DFT results

crystal	symmetry	theory	remark	energy of mixing from SiGe and SiC in the Cmc21 structure [meV/atom]
ordered Si₁.₅Ge₀.₅C	P2₁, no. 4	TPSS	doubtful: it includes the strain energy of another functional's geometry	-85.29